With r2SCAN+rVV10, we obtain for a surface Ru atom (bonded to 3 H and 9 Ru, and to Si of the adsorbate; 0.2 Å above the adsorbate-free surface's top heavy atom) beside intact adsorbed SiCl2 on H-covered Ru(0001) (θ = 1 ML, fcc sites) (adsorbed at a surface density of 0.99 × 10¹⁴ per cm²) (remark: a bond of the surface opens) a minimum Ru–H bond length of 1.68 Å, a longest Ru-H bond distance of 1.84 Å, a shortest Ru-Ru bond distance of 2.69 Å, a maximum Ru–Ru bond length of 2.78 Å and a length of the Ru-Si bond to the adsorbed species of 2.49 Å.